monoclinic HfO₂ (P2₁/c), point defect F_{O}, 3-coordinate O site, mean O–Hf bond length 2.08 Å, spin-only moments 1 μB (charge 0) and 0 μB (charge -1) / HISS (remark: a lower electronic state was found; such values missed their lab check) / structural relaxation energy of the q = 0 state from the atomic positions of the q = -1 state 0.91 eV / Huang–Rhys factor on the q = 0 potential energy surface, starting from the q = -1 structure 26 / effective phonon energy ħΩ in charge state 0, along the 0/-1 configuration coordinate 28 meV / structural relaxation energy of the q = -1 state from the atomic positions of the q = 0 state 0.66 eV / Huang–Rhys factor on the q = -1 potential energy surface, starting from the q = 0 structure 17 / effective phonon energy ħΩ in charge state -1, along the 0/-1 configuration coordinate 27 meV